DFT results

- Na₇CdBC₅₇ (space group P1): r²SCAN smallest principal value of ħω_p 0.68 eV, ωp,mid/ωp,max (principal values) 0.90
- Sc₃Ta₂N₆ (space group C2/m): PBEsol formation energy -1.65 eV per atom
- Tl₂IBr (space group Pmma): r²SCAN+rVV10 atomic volume 35.6 Å^3/atom
- AuSbTe (space group C2/c): HSE06 calculated energy gap 0.68 eV